Calculated properties

When cubic TiMnCo<sub>4</sub> (space group #216) is calculated with DFT-r2SCAN (remark: doubtful), the magnetization M is 1.50 Bohr magnetons per atom. We ran DFT-HSE06 on tetragonal Co<sub>2</sub>B (space group #140) (-1% uniaxial strain along [110]) (remark: doubtful: the cell isn't fully relaxed) and found that its magnetization M is 0.97 Bohr magnetons per atom. In the lab, unstrained Co2B (Al2Cu type, I4/mcm) shows a saturation moment per atom of 0.507 μB (bulk magnetic measurements). When TaMn4Au (space group F-43m) is calculated with vdW-DF-C09, the magnetization M is 0.23 Bohr magnetons per atom. We ran PBEsol+SOC on rhombohedral MnBi<sub>2</sub>AlO<sub>6</sub> (space group #146) and found that its magnetization M is 0.40 Bohr magnetons per atom. We ran r²SCAN+rVV10 on orthorhombic KCr<sub>2</sub>F<sub>7</sub> (space group #65) (remark: not the ground state) and found that its magnetization M is 0.60 Bohr magnetons per atom. When trigonal Mn<sub>9</sub>Cd<sub>3</sub>CN<sub>2</sub> (space group #164) is calculated with HSEsol, the magnetization M is 2.23 Bohr magnetons per atom. We ran DFT-PBEsol on tetragonal LaRuCrSi<sub>2</sub> (space group #119) and found that its magnetization M is 0.40 Bohr magnetons per atom. When monoclinic Pt<sub>2</sub>FeNi<sub>2</sub>Si<sub>2</sub> (space group #12) (spins 120° spiral) is calculated with DFT (LDA), the magnetization M is 0.00 Bohr magnetons per atom. We ran DFT-PBEsol on Ba2CuFeO3S (space group P4/nmm) (-3.6% biaxial strain in the (100) plane, other dimensions held) and found that its magnetization M is 0.53 Bohr magnetons per atom. We ran DFT-r2SCAN on monoclinic Bi<sub>3</sub>RuFe<sub>2</sub>O<sub>9</sub> (space group #12) and found that its magnetization M is 0.74 Bohr magnetons per atom. We ran DFT-r2SCAN on tetragonal Y<sub>5</sub>CoHg<sub>4</sub> (space group #123) (at 2 GPa) (remark: doubtful) and found that its magnetization M is 0.07 Bohr magnetons per atom. We ran OFR2 on ScMnFe2C (space group P4/mmm) and found that its magnetization M is 0.80 Bohr magnetons per atom. We ran HSE03 on tetragonal Ti<sub>2</sub>Rh<sub>2</sub>Co<sub>2</sub>ZnAl (space group #99) and found that its magnetization M is 0.14 Bohr magnetons per atom. When orthorhombic MnBAsO (space group #26) is calculated with rMS-RPBEl, the magnetization M is 0.00 Bohr magnetons per atom. We ran DFT-r2SCAN on CoIrF6 (space group R-3) and found that its magnetization M is 0.50 Bohr magnetons per atom. We ran SOGGA on rhombohedral TlUF<sub>6</sub> (space group #148) and found that its magnetization M is 0.12 Bohr magnetons per atom.